Calculated properties

Si(100)-2×1 saturated with one NH₂ and one H per dimer (NH₂ groups aligned on one side of the row), band of the symmetric N-H stretch of weakly hydrogen-bonded NH2 bonded to Si (one mode per cell) at the reacting site after the step N-H* + SiMe3(NMe2) → N-SiMe3* + HNMe2, in-plane cell area of 1.2 nm² / r2SCAN+rVV10 (remark: the product may have lower forms) / band position (harmonic approximation) 3485 cm-1 / harmonic frequency with H replaced by D 2519 cm-1
α-cristobalite SiO₂(101) surface with 4.9 single silanol groups per nm², band of the O-H stretch of weakly hydrogen-bonded OH bonded to Si (one mode per cell) at the reacting site before the step O-H* + Ru(EtCp)(dmpd) → O-Ru(EtCp)* + Hdmpd (dmpd = 2,4-dimethylpentadienyl), in-plane cell area of 1.6 nm² / rev-vdW-DF2 (remark: such values missed their lab check in r2SCAN+rVV10) / band position (harmonic approximation) 3540 cm-1